- HfZr2SnO8 (P-42m): PBE (remark: doubtful: the cell and its end members may not have kept one structure) ΔH_mix relative to HfZr3O8 (P-42m) and HfSn3O8 (P-42m) -9.888 meV per atom
- HfZrSn2O8 (P222): LDA (remark: doubtful: it includes the strain energy of another functional's geometry) ΔH_mix relative to HfZr3O8 (P-42m) and HfSn3O8 (P-42m) -11.61 meV per atom